Q: What does DFT-PBE give for orthorhombic Sn2GeSiO8 (Cmm2)?
A: The calculated band gap Eg is 1.32 eV.

Q: What does PBE+D3(BJ) give for monoclinic HfSnS2Se2 (Pm)?
A: The mean Hf-site bond distance (CN = 6) is 2.621 Å.

Q: What does PET-OMat-S (machine-learned potential) give for rhombohedral Ge5SiN8 (R-3m)?
A: The formation enthalpy is -0.16 eV per atom.

Q: What does EAM (force field) give for Au3Cu (Pm-3m) (+2% uniaxial strain along [001]) (remark: without LO-TO splitting)?
A: The highest-frequency Γ mode without LO–TO splitting is 155 cm-1.

Task: estimate the rev-vdW-DF2 result for rhombohedral LiAuTaCl6 (R3).
Answer: V/N 23.0 A^3/atom

Q: What does DFT (LDA) give for monoclinic PtCuAl2 (P2/m)?
A: The V/N is 13.6 A^3/atom.

Task: estimate the MACE-MPA-0 (machine-learned potential) result for rhombohedral Li2NbAsO6 (R3).
Answer: elastic stiffness coefficient c44 13.48 GPa, polycrystalline Poisson's ratio ν (Hill average) 0.319, longitudinal sound velocity vl (polycrystalline) 5.206 km/s, vt (polycrystal) 2.684 km/s and θD from the mean sound velocity 404.2 K

Task: estimate the SevenNet-0 (machine-learned potential) result for monoclinic MgCdZn2O4 (Cm).
Answer: bulk modulus 116 GPa